When Ba on Hf's site next to Nb on Hf's site in monoclinic HfO2 [P21/c] (charge 0, spin 1/2, about C1 symmetry, nucleus: Hf with 7 O at 2.03 to 2.22 Å, 2.17 Å from the atom with the most spin) is calculated with HSE06 (remark: this charge is never the stable one; the isotropic part lacks core polarization), the smallest-magnitude principal value of the ¹⁷⁷Hf hyperfine tensor is -9.01 MHz, the hafnium-177 hyperfine interaction tensor eigenvalue with the middle absolute value is -9.37 MHz and the largest-magnitude principal value of the ¹⁷⁷Hf hyperfine tensor is -10.8 MHz.

When a short-circuited TiN(111)/ZrO2(001)/TiN(111) capacitor with a polar Pca2_1 film and Ti-terminated electrodes (8 cation planes thick, rock-salt TiN strained to fit the film, abrupt single-domain model, polarization counted from cubic fluorite, with 1/2 H added for each outermost cation at its top interface, polarized away from the top interface) is calculated with r²SCAN+rVV10 (remark: not checked against measurements; a band edge is near the Fermi level in r2SCAN+rVV10, so carriers may spill into the film), the P_z(film center)/P_z(bulk) is 89 %.

We ran rev-vdW-DF2 on the reaction Ir(MeCp)(chd)* + O* → Ir(cyclo[C(CH2)CHCHCHCH])(chd)* + OH* on Ir(211) precovered with 7.7 O per nm² (1.82 nm² cell, chd: 1,3-cyclohexadiene) (remark: this method missed its lab check on clean surfaces' barriers; the barrier may be too low, as DFT didn't follow the whole path; it binds differently on the clean surface; the clean surface's cell may differ in width) and found that its ΔE_a,app (covered − clean), with gas-phase reference states is 2.46 eV.

When solid Os(C7H10)(C6H6) (C7H10 has SMILES CC1=CCCC=C1) (molecular crystal, P212121 symmetry, 4 formula units per primitive cell, putative structure isotypic with the Ru analogue) is calculated with rev-vdW-DF2 (remark: this method missed its lab check on differences between like compounds; this functional's sublimation energies depend on the pseudopotentials), the enthalpy of sublimation at 298 K is 96.7 kJ mol⁻¹.

When interstitial O next to a vacancy of Cu in CuAl2 [I4/mcm] is calculated with LAK + defect scattering theory (remark: not checked against measurements), the orientationally averaged specific residual resistivity (dilute limit) is 11.9 μΩ cm per at.%.

We ran r²SCAN on HSE06 geometries on the Ti–F complex (Ti_{Mg}–F_{O}) in rock salt magnesium oxide (charge +1, spin 1, about C4v symmetry, nucleus: Ti with 5 O at 2.13 to 2.16 Å and 1 F at 2.24 Å, part of the defect and with the most spin) and found that its Voronoi atomic spin population ρ is 1.671 electrons.

We ran rev-vdW-DF2 on AlCl(ads) on Rh(100) (remark: this method missed its lab check) and found that its energy of adsorption (negative = exothermic) is -3.78 eV and its formation energy w.r.t. Al(s) + HCl(g) + H2(g) is -3.39 eV.

We ran PBEsol ΔSCF on r²SCAN+rVV10 geometries on a surface O atom (bonded to H and Al, and to Zr of the adsorbate; donating an H bond to O; level with the adsorbate-free surface's top heavy atom; one of 2 alike) beside intact adsorbed ZrCl4 on AlN(10-10) surface with every topmost Al capped by one OH and every topmost N by one H (at a coverage of 1.08/nm²) (remark: its lab check passed, but had no case like this; the surface is metastable, as it has a lower form) and found that its O 1s core-level binding energy (CLBE, from the surface's pre-adsorption vacuum level, aligned to one measured peak) is 536.85 eV.

We ran DD-PBE0 on HSE06 geometries on the Ga–Cl complex (Ga_{Zr}–Cl_{O}) in baddeleyite (zirconia) (charge -1, spin 1/2, on the O site with 3 Zr at a mean 2.09 Å, about C1 symmetry, nucleus: Ga with 5 O at 1.90 to 2.11 Å and 1 Cl at 2.34 Å, part of the defect, 4.63 Å from the atom with the most spin) (remark: this charge is never the stable one; the isotropic part lacks core polarization) and found that its Fermi contact term for ⁶⁹Ga is 2.07 MHz and its dipolar hyperfine coupling T(⁶⁹Ga) (A∥ = A_iso + 2T) is -0.09 MHz.

When the protonolysis reaction Al(CH3)2Cl(g) + PH3(g) → Al(CH3)(PH2)Cl(g) + CH4(g) is calculated with PBE0-D3(BJ)//ωB97X-D3(BJ) (remark: the same calculation in ωB97M-V missed its lab check on activation energies), the H(TS) − H(separated reactants) at 298 K on the singlet (S = 0) surface is 73.5 kJ mol⁻¹.

We ran r²SCAN on Zn2SnO4 (P4122), with 6.25% of Zn replaced by Mo (1.5 × 10^21 cm^-3) (neutral dopants periodically arranged on sites with 6-fold oxygen coordination, undoped lattice constants from r2SCAN, SOC omitted) (remark: the same calculation in HSE06 missed its lab check) and found that its band-filling shift of the absorption edge for as many electrons in the rigid bands of the dopant-free host is 1.375 eV, its electron effective mass from the plasma frequency (undoped host, rigid bands, same n) is 0.471 mₑ and its unscreened Drude plasma frequency of the pure host with equivalent rigid-band electron doping is 2.13 eV.

When an O atom (bonded to 4 In; 3.00 Å from the defect) at interstitial H (charge -1; as H on metal; nearest metals Ga at 1.8 Å, In at 2.1 Å, In at 2.4 Å, In at 3.3 Å and Ga at 3.5 Å) in amorphous ternary oxide containing indium and gallium in a mole ratio of 1 to 2 is calculated with r²SCAN (remark: such values missed their lab check; a learned potential made the glass; usually not the lowest form at this charge; includes a lasting rearrangement of the glass), the ¹⁷O quadrupole coupling constant (C_Q) is 4.30 MHz and the EFG tensor asymmetry is 0.25.